UVC2 in Pnma was studied in r2SCAN, where its mean Bader charge (U) equals 1.90 e, its mean Bader charge (V) equals 1.44 e and its mean Bader charge (C) equals -1.67 e.

Cs4Th3PuS8 in R-3m was studied in r2SCAN+rVV10, where its mean Bader charge (Cs) equals 0.73 e, its mean Bader charge (Th) equals 2.19 e, its mean Bader charge (Pu) equals 1.60 e and its mean Bader charge (S) equals -1.39 e.